DFT results

With r²SCAN+rVV10 with HSE06 band edges, we obtain for a monoclinic MoO2 (10-1)/BAs (110) stack (remark: this method failed a lab check: a barrier's change between two metals on one substrate) an n-type barrier height of 1.62 eV and a p-type barrier height of 0.130 eV.
With DFT (r2SCAN), we obtain for ZrNb3C4 [Pm-3m] an average volume per atom of 12 A^3/atom.
Calculations on Na (100)/V5Si3 (100) with r²SCAN+rVV10 yield an ideal work of separation (W_sep) of 1.47 J/m2, a minimum interfacial distance of 2.81 Å and a Φ(Na) − Φ(V5Si3) of -2.19 eV.
Calculations on P (010)/Si2N2O (010) with r²SCAN+rVV10 yield an ideal work of separation (W_sep) of 0.467 J/m2, a minimum interfacial distance of 1.74 Å and an interfacial dipole shift of -0.447 eV.
Calculations on MgGeN2 (010)/hexagonal GaN (11-20) with r²SCAN+rVV10 yield an ideal work of separation (W_sep) of 4.06 J/m2, a minimum interfacial distance of 1.89 Å and an interfacial dipole shift of -0.725 eV.
Calculations on Li3P (10-10)/cubic CdSe (111)A with r²SCAN+rVV10 with HSE06 band edges yield a VBO (Li3P relative to CdSe) of 0.583 eV and a CBO (Li3P relative to CdSe) of 0.478 eV.
With r²SCAN+rVV10, we obtain for GeS (100)/WS2 (0001) an ideal work of separation (W_sep) of 0.409 J/m2, a minimum interfacial distance of 3.25 Å and an interfacial dipole shift of -0.0406 eV.
With r²SCAN with HSE06 band edges, we obtain for In/AlGaSb2 (001) (remark: this method failed a lab check: a barrier's change between two contacts on one III–V crystal; this method failed a lab check: a barrier's change between two nitrides or other such compounds on Si or Ge) an n-type barrier height of 0.636 eV and a p-type barrier height of 0.212 eV.